DFT results

Calculations on threefold-coordinated oxygen vacancy in a 5 nm HfO2 film on 3.35 nm of SiO2 with VASP (HSE06 single points, Freysoldt) yield a binding energy of 0.000 eV, a memory window of 4.77 V, a log10 of the retention time in s of 7.72 and a log10 of the erase time in s of 0.119.